* Hg2Br3I (Cm), at 1 GPa: BEEF-vdW computed band-gap energy 1.71 eV
* GaAl$_{3}$N$_{3}$As (Amm2), using the GaAl$_{3}$N$_{3}$P cell parameters: HSE06 computed band-gap energy 0.00 eV
* Ra$_{3}$SrSe$_{4}$ (Cmmm): WC computed band-gap energy 2.05 eV
* LaAu2Zn2 (I4/mmm), +1.5% uniaxial strain along [001]: vdW-DF-cx computed band-gap energy 0.00 eV